AlBPSb (space group #156) (at p = 6 GPa) was studied in DFT (r2SCAN), where its calculated energy band gap equals 0.84 eV. CdZn2S2Se (space group #119) was studied in HSE06@PBE, where its calculated energy band gap equals 2.37 eV. Within DFT (r2SCAN), SiTi3N2 (space group #38) is found to have a density of states within about 0.2 eV of the Fermi energy of 0.556 states/eV per atom, a modulus of rigidity (Hill average) of 34.17 GPa, a polycrystalline Young's modulus (Hill) of 95.68 GPa, a free-carrier plasma energy averaged over all directions of 3.033 eV, an orientationally averaged ρλ figure of merit of 16.09 10⁻¹⁶ Ω m² and a Hill-averaged Poisson ratio of 0.400. AuGa2 (space group #225) (uniaxial strain ∥ [001]: +3%, transverse dimensions constant) was studied in CHGNet 0.3.0 (machine-learned potential), where its elastic strain energy equals 3.317 meV/atom and its σ (uniaxial, tension positive) equals 1.635 GPa.